Simulation summary

an extra O atom in amorphous W2C, in one cell, at the highest saddle of the easiest endless path, with nearby atoms W 1.97, W 2.02, C 2.15, W 2.19, W 2.37 Å away, without zero-point energy
functional: PBEsol on rescaled r²SCAN geometries
remark: not checked against measurements; an unconverged hop may be higher; for H in metallic glasses such barriers are mostly above the measured ones; a learned potential made the glass
activation energy Qp for permeation from gaseous triplet O2 on a per-atom basis: -0.11 eV
diffusion barrier: 1.93 eV

additional F atom in a-TaN, in one cell, at the highest saddle of the easiest endless path, with nearby atoms Ta 2.10, Ta 2.10, Ta 2.20, Ta 2.32 Å away, without zero-point energy
functional: RPBE on rescaled r²SCAN geometries
remark: not checked against measurements; an unconverged hop may be higher; for H in metallic glasses such barriers are mostly above the measured ones; a learned potential made the glass
activation energy for permeation per atom relative to F2 gas: -0.31 eV
diffusion barrier: 2.59 eV

additional O atom in a-Ta4N, in one cell, at the highest saddle of the easiest endless path, with nearby atoms Ta 2.02, Ta 2.06, Ta 2.17, N 2.32, Ta 2.40 Å away, without zero-point energy
functional: r2SCAN meta-GGA
remark: not checked against measurements; for H in metallic glasses such barriers are mostly above the measured ones; a learned potential made the glass
activation energy Qp for permeation from gaseous triplet O2 on a per-atom basis: -2.44 eV
diffusion barrier: 1.90 eV

an extra O atom in amorphous MoN, mean over cells, without zero-point energy
functional: PBEsol on rescaled r²SCAN geometries
remark: not checked against measurements; an unconverged hop may be higher; leaves out a cell with no converged saddle; for H in metallic glasses such barriers are mostly above the measured ones; a learned potential made the glass
activation energy Qp for permeation from gaseous triplet O2 on a per-atom basis: -0.67 eV

additional O atom in a-Ti42Si8N50, in one cell, at the highest saddle of the easiest endless path, with nearby atoms Ti 2.01, Si 2.02, Ti 2.03 Å away, without zero-point energy
functional: PBEsol on rescaled r²SCAN geometries
remark: not checked against measurements; for H in metallic glasses such barriers are mostly above the measured ones; a learned potential made the glass
activation energy Qp for permeation from gaseous triplet O2 on a per-atom basis: -2.53 eV
diffusion barrier: 1.90 eV

an extra H atom in amorphous Pd80Si20, in one cell, at the highest saddle of the easiest endless path, with nearby atoms Pd 1.70, Pd 1.70, Pd 1.70 Å away, without zero-point energy
functional: RPBE on rescaled r²SCAN geometries
remark: the same calculation in r2SCAN missed its lab check on diffusion barriers; for H in metallic glasses such barriers are mostly above the measured ones; a learned potential made the glass
activation energy for permeation per atom relative to H2 gas: 0.31 eV
diffusion barrier: 0.26 eV

additional O atom in a-Ta75Si25, zero-point energy omitted, average of the model structures
functional: RPBE on rescaled r²SCAN geometries
remark: not checked against measurements; for H in metallic glasses such barriers are mostly above the measured ones; a learned potential made the glass
activation energy Qp for permeation from gaseous triplet O2 on a per-atom basis: -1.51 eV

additional C atom in a-W2N, saddle point that sets the percolation threshold energy in one cell, nearby W at 1.92, 1.99 and 2.01 Å, not ZPE-corrected
functional: r2SCAN meta-GGA
remark: not checked against measurements; for H in metallic glasses such barriers are mostly above the measured ones; a learned potential made the glass
activation energy of permeation (per atom, from diamond): 1.91 eV